Formula; Space group; Method; Result
YCrMoO6; P-31c; r2SCAN+U; "effective density of valence states at 300 K 6.2e+20 per cm³; distance to the next valence band of its spin 0.00 eV; distance to the valence top of the other spin 1.34 eV"
CrMoO₄; C2/c, monoclinic; r2SCAN+U; "effective density of valence states at 300 K 5.2e+19 per cm³; distance to the next valence band of its spin 0.12 eV; distance to the valence top of the other spin 2.30 eV"
CsTmMnBr₆; P312, trigonal; r2SCAN+U+rVV10; "effective density of valence states at 300 K 4.3e+20 per cm³; distance to the next valence band of its spin 0.00 eV; distance to the valence top of the other spin 0.62 eV"
Zn3Mn2Ta4O16; P1; r2SCAN+U; "effective density of valence states at 300 K 5e+20 per cm³; distance to the next valence band of its spin 0.33 eV; distance to the valence top of the other spin 0.06 eV"
EuAlH5; P212121; r2SCAN meta-GGA; "effective density of valence states at 300 K 4.8e+20 per cm³; distance to the next valence band of its spin 0.00 eV; distance to the valence top of the other spin 2.94 eV"
CsNaV2Cl8; R-3; r2SCAN+U+rVV10; "effective density of valence states at 300 K 9.5e+20 per cm³; distance to the next valence band of its spin 0.00 eV; distance to the valence top of the other spin 1.67 eV"
Gd3CuSiS7; P63; r2SCAN meta-GGA; "effective density of valence states at 300 K 6.9e+19 per cm³; distance to the next valence band of its spin 0.00 eV; distance to the valence top of the other spin 0.04 eV"
C₆H₈CuN₆O₈; P2₁/c, monoclinic; r2SCAN+rVV10; "effective density of valence states at 300 K 1.1e+21 per cm³; distance to the next valence band of its spin 0.00 eV; distance to the valence top of the other spin 0.03 eV"
EuCm₃(PO₄)₄; Cm, monoclinic; r2SCAN meta-GGA; "effective density of valence states at 300 K 1.3e+21 per cm³; distance to the next valence band of its spin 0.00 eV; distance to the valence top of the other spin 0.09 eV"
Cu₂NpSb₂O₄Se₂; C2/m, monoclinic; r2SCAN meta-GGA; "effective density of valence states at 300 K 1.4e+20 per cm³; distance to the next valence band of its spin 0.47 eV; distance to the valence top of the other spin 0.01 eV"
KNiIrBr6; P312; r2SCAN+U+rVV10; "effective density of valence states at 300 K 4.7e+20 per cm³; distance to the next valence band of its spin 0.01 eV; distance to the valence top of the other spin 0.01 eV"
Ba3Gd(BO3)3; R-3; r2SCAN meta-GGA; "effective density of valence states at 300 K 7.6e+20 per cm³; distance to the next valence band of its spin 0.00 eV; distance to the valence top of the other spin 0.06 eV"
K₃YNp₂S₆; C2/m, monoclinic; r2SCAN+rVV10; "effective density of valence states at 300 K 4.8e+19 per cm³; distance to the next valence band of its spin 0.00 eV; distance to the valence top of the other spin 2.14 eV"
TiCrFeGa; F4̄3m, cubic; r2SCAN meta-GGA; "effective density of valence states at 300 K 1.3e+19 per cm³; distance to the next valence band of its spin 0.00 eV; distance to the valence top of the other spin 0.83 eV"
C₃H₂KN₅O₅; P2₁/c, monoclinic; r2SCAN+rVV10; "effective density of valence states at 300 K 1.2e+21 per cm³; distance to the next valence band 0.00 eV"
PbInCrF₆; P3̄1c, trigonal; r2SCAN+U; "effective density of valence states at 300 K 2.4e+20 per cm³; distance to the next valence band of its spin 0.04 eV; distance to the valence top of the other spin 0.19 eV"